Compound	Space group	Theory	Remark	Energy of mixing from Ti4SiN2 and Ti4SiC2 in the Cmcm structure [meV/atom]
Ti8Si2CN3	Cm	GFN1-xTB (tight binding)	doubtful: it includes the strain energy of another functional's geometry	-7.425